Computed values

| crystal | system | functional | remark | result |
|---|---|---|---|---|
| β-Si3N4(0001) with 6.0 NH2 and 6.0 NH per nm² | band of the Si-N stretch of NH2 bonded to Si (mixed with the motion of the slab's own bonds; one mode per cell) at the reacting site after the step N-H* + SiMe3(NMe2) → N-SiMe2(NMe2)* + CH4, 1.5 nm² cell | rev-vdW-DF2 | not checked against measurements; the product may have lower forms | infrared intensity (per cell, field normal to the surface) 5.1 km/mol |
| clean Si(100)-p(2×2) with buckled dimers | C atom (bonded to 3 H and N; one of 8 alike) of intact adsorbed Sn(NMe2)4, adsorbed at a surface density of 0.85 × 10¹⁴ per cm² | PBEsol ΔSCF on r2SCAN+rVV10 geometries | its lab check passed, but had no case like this; at best metastable, as a reacted form is lower | core-level C 1s binding energy (from the vacuum level of the adsorbate-free surface, calibrated to one measured line) 290.15 eV |
| bare W(110) | surface W atom (bonded to 10 W, and to O and C of the adsorbate; level with the adsorbate-free surface's top heavy atom; one of 2 alike) beside reacted tricarbonyl(2,3-dimethylbutadiene)ruthenium (split into C8H10O2Ru (on W) and CO (on W)), coverage 0.88 per nm² | r2SCAN ΔSCF on r2SCAN+rVV10 geometries | its lab check passed, but had no case like this; other products may be lower | core-level W 4f7/2 binding energy (from the Fermi level, calibrated to one measured line) 31.54 eV; core-level W 4f7/2 binding-energy shift (relative to the substrate's own line) 0.15 eV; initial-state part of the W 4f7/2 shift (relative to the substrate's own line) 0.27 eV; final-state (screening) part of the W 4f7/2 shift (relative to the substrate's own line) -0.12 eV |
| InGaZnO4 with an amorphous structure | Zn atom (neighbours O at 1.96, 2.01 and 2.10 Å; nearest metal Ga at 2.71 Å; 1.61 Å from the defect) at an O vacancy (charge +1; the missing O was bonded to 1 In, 1 Ga and 2 Zn; nearest metals Zn at 1.6 Å, Ga at 1.9 Å, Zn at 2.3 Å, In at 3.0 Å and Ga at 3.2 Å) | HSE06 on r2SCAN geometries | a learned potential made the glass; the structure isn't a minimum in HSE06; this form is never the stable one in HSE06 | net s spin on the atom (in its PAW sphere) 0.063 electrons; net p spin on the atom (in its PAW sphere) 0.046 electrons; net d spin on the atom (in its PAW sphere) 0.008 electrons |
| gaseous GeF4(NCMe) | NCMe: acetonitrile | PBE0-D3(BJ) | - | shortest Ge-F distance (centre to ligand) 1.702 Å; longest Ge-F distance (centre to ligand) 1.712 Å; Ge-N distance (centre to ligand) 2.288 Å; intrinsic atomic orbital charge on the central Ge 1.97 e; Bader charge on the central Ge 2.73 e |
| V_O in a-In-Ga-Zn-O (In:Ga:Zn = 2:1:3) | S5 (162-atom structural model) | hybrid DFT (HSE06) | a learned potential made the glass; not checked against measurements; the RPA puts such levels lower in energy | transition level below conduction band (+2/0, between each charge's most stable site) -0.30 eV |
| a-SiO2 with 4.1 Si-CH3 groups/nm² | etch step (*O)3Si(CH3) + HF(g) + H2O(g) → (*O)2SiF(CH3) + *OH + H2O(g) (HF breaking the Si-O back bond, with H2O as the proton's relay), Si center with bond distances of 1.61, 1.64 and 1.66 Å to O and 1.84 Å to C before reaction, 1.66 Å bond cleaved, 1.45 nm² simulation cell | HSE06-D3(BJ)//r2SCAN+rVV10 | r2SCAN+rVV10 missed its lab check on barriers; may include the release of crowding strain; one patch of a glass that a learned potential made; one site of one small amorphous model | activation barrier (from the adsorbed state) 1.17 eV; transition-state energy (relative to the separated reactants) 0.09 eV; reverse barrier (from the adsorbed products) 2.31 eV |
| gaseous SnOCl2 | name: dichlorooxotin | binary-encounter-Bethe (BEB) theory on Hartree-Fock orbitals with an ωB97M-V threshold | not checked against measurements | total electron-impact ionization cross section at 100 eV 10.3 Å²; total electron-impact ionization cross section at 200 eV 8.12 Å²; total electron-impact ionization cross section at 500 eV 4.73 Å²; total electron-impact ionization cross section at 1000 eV 2.86 Å² |
| hydroxylated (-111) surface of monoclinic HfO2, bearing 2.3 terminal and 2.3 bridging OH groups per square nanometre | reaction O-H* + SiMe2(NMe2)2 → O-SiMe2(NMe2)* + HNMe2 (first ligand exchange), 1.31 nm² surface cell | r2SCAN+rVV10 | this method missed its lab check on barriers; a higher saddle may lie on the way; a lower path may exist; other bonds change too; the barrier may be largely the molecule's release from another site | reverse barrier (from the adsorbed products) 1.29 eV |
| cleavage of the InH2–OH bond in gas-phase InH2(OH) | - | ωB97M-V//ωB97X-D3(BJ) | not checked against measurements | bond dissociation energy at 0 K 3.93 eV |
| interstitial O2 in a-InGaZnO with In:Ga:Zn = 2:1:2 | site adjoining a void, optimized at q = 0 to O2 of spin multiplicity 3, one O with a 2.36 Å bond to Zn, the other with no M–O bond | HSE06 (relaxed in HSE06) | a learned potential made the glass; not checked against measurements, and a related check on crystals missed; one site in one model | transition level below conduction band (0/-2) 0.30 eV; transition level below conduction band (0/-1) 0.40 eV; transition level below conduction band (-1/-2) 0.20 eV |
| the reactant complex of the gas-phase protolysis MoO2Br2 + (CH3)3CNH2 → MoO2((CH3)3CNH)Br + HBr | singlet | r2SCAN-D4//ωB97X-D3(BJ) | not checked against measurements | enthalpy at 298 K relative to the separated reactants -76.3 kJ/mol |